DFT results

When the gas-phase dissociation GeH3(vinyl)⁺ → GeH3 + C2H3⁺ is calculated with ωB97M-V//ωB97X-D3(BJ) (remark: not checked against measurements), the dissociation energy at 0 K is 2.53 eV.
We ran r2SCAN + transition-state theory with r2SCAN vibrations on the Rh vacancy on Rh-terminated Pnma Rh2Si(100) (ideal cut, lowest-energy termination) (remark: this method missed its lab check on pure metals' adatoms; a lower path may exist; a lower form of the defect may exist) and found that its log10 of the defect's own diffusion coefficient in cm²/s at 300 °C (across [010]) is -21.4, its log10 of the surface mass-transport diffusivity δD in cm³/s at 100 °C (across [010], stoichiometric crystal) is -43.7, its log10 of the surface mass-transport diffusivity δD in cm³/s at 300 °C (across [010], stoichiometric crystal) is -31.5 and its log10 of the surface mass-transport diffusivity δD in cm³/s at 400 °C (across [010], stoichiometric crystal) is -28.1.
When a C atom (bonded to 3 H and C; one of 2 alike) of gaseous diethyl ether (Et2O) (isolated molecule) is calculated with RPBE ΔSCF on r2SCAN+rVV10 geometries, the core-level C 1s binding energy (from the vacuum level, calibrated to one measured line) is 290.59 eV and the core-level C 1s binding-energy shift (relative to C bonded to 4 H in gaseous CH4) is -0.25 eV.
When the gas-phase dissociative electron attachment e⁻ + nPrCOOH → CH3CH2CH2CO + OH⁻ (parent molecule: butyric acid) is calculated with CCSD(T)//ωB97X-D3(BJ) (remark: not checked against measurements), the thermochemical threshold energy at 0 K is 2.85 eV.